compound & system & theory & remark & log10 of the reactive uptake coefficient at 300 °C, excluding site blocking by the layer \\
\hline
reaction MoO2(acac)2* → MoO2(CH3C(O)CHC(CH2)O)(acac)* + H* on Mo(321) precovered with 5.4 CH3 per nm² & 1.67 nm² cell, acac: acetylacetonate & harmonic transition-state theory on RPBE//rev-vdW-DF2 & a stray imaginary mode, so a lower structure may lie near; the layer rearranges into a higher form than its reference, and a lower one may exist; the search may have missed a lower arrangement of the layer; may be too fast, as any rise to the separated fragments isn't counted & -13.3 \\
the reaction CH3CH(CH3)OH* → CH3C(CH3)OH* + H* on Ru(0001) precovered with 9.8 CO per nm² & 1.02 nm² cell & harmonic transition-state theory on RPBE//rev-vdW-DF2 & the barrier may be too high, as the path starts above the reactants' lowest state; the barrier may be too low, as DFT didn't follow the whole path; any barrier to entering the layer is left out; may be too fast, as any rise to the separated fragments isn't counted & -20.4 \\